{"formula": "(C2H5)C5H5(a) → (C2H5)C5H4(a) + H(a) on nickel (111)", "case": "EtCpH: 1-ethylcyclopentadiene", "xc": "RPBE//rev-vdW-DF2", "remark": "not checked against measurements", "reaction energy E_rxn, non-interacting separate adsorbates [eV]": -0.64}